Calculations on substitutional B on Si site 1 of plane 5, with 4 Si nearest neighbors, in sample 1 of an amorphous Ti0.50Si0.50 contact to Si with a tunnelling model on HSE06 + SOC yield a log10 of the contact resistivity in Ω cm² of -9.20.
Calculations on Sb diffusion via the Si²⁺-Si³⁺-O pathway at a SiO2/Si(001) interface (model B, entry 6: d(Si-Si) = 2.32 Å, ∠Si-O-Si = 137°) with HSE06 yield a formation energy relative to the atom in crystalline Si of 4.27 eV, an energy change in the hop of -0.650 eV and a migration barrier of 0 eV.
Calculations on the (510) Σ13 coincidence-site-lattice boundary of tungsten with an interstitial boron atom in hole 1 with r2SCAN (CP2K, on a learned potential's structure, mesh ang: 28, transmission mesh ang: 130) yield a specific resistance of 1.028 fΩ m².
With BEEF-vdW (Quantum ESPRESSO, free layers: 2, k points: 12, layers: 4), we obtain for atomic oxygen on the Pd monolayer supported on Rh(111) a O adsorption energy at 1/4 ML of -0.81 eV and a O adsorption energy from 1/4 to 1/2 ML of -0.09 eV.
Calculations on O/W(110) (10 L O2 at 300 K) with the mean of r2SCAN and BEEF-vdW yield an adsorption energy of the last O atoms of -3.76 eV and a mean O adsorption energy of -3.97 eV.
Calculations on a (11-22) boundary between ruthenium grains with C inserted in cavity 1 and O in cavity 3 with r2SCAN yield a segregation energy per defect of -0.85 eV, a boundary energy of -0.36 J/m², an excess volume of 0.705 Å and a specific resistance of 0.827 fΩ m².
Calculations on O/Co(0001) (30 L O2 at 400 K) with kinetic Monte Carlo on BEEF-vdW (VASP, hop ceiling: 0.1) yield an oxygen coverage of 0.34 ML.
Calculations on the Σ11(332) Cu GB co-doped with O at the large-volume substitutional site and C at interstitial position 1 with r2SCAN yield a segregation energy per defect of -0.88 eV, a boundary energy of -0.15 J/m², an excess volume of 0.855 Å and a specific resistance of 0.563 fΩ m².
With r2SCAN, we obtain for P for Ge in the film (site 5, with 3 Ti, 2 Ge and 1 Si as neighbours) at a contact of amorphous Ti0.33(Si,Ge)0.67 on Si0.5Ge0.5, sample 4 a volume added by the dopant of -1.46 Å³, an energy left once the dopant is taken out of 0.0015 eV and a volume change left once the dopant is taken out, in size of 0.27 Å³.
Calculations on H3Si-SiH3 bond activation by insertion of Si(OH)(NH2) with ωB97M-V (Psi4) yield a reaction energy of -91.97 kJ/mol.
With r2SCAN (VASP, relaxed, k points: 4), we obtain for Se for Si in plane 4 (site 1, with 1 Ge and 3 Si as neighbours) at a contact of amorphous Ti0.33(Si,Ge)0.67 on Si0.5Ge0.5, sample 4 a segregation energy from the bulk of -0.36 eV, a shift of the electron barrier of -0.443 eV and a volume added by the dopant of 6.99 Å³.
With HSE06 (VASP), we obtain for an O adlayer on a monolayer Ni film on Co(0001) under an imposed strain of +1.5% a O adsorption energy at 1/4 ML of -2.40 eV and a change in work function at 1/4 ML of 1.28 eV.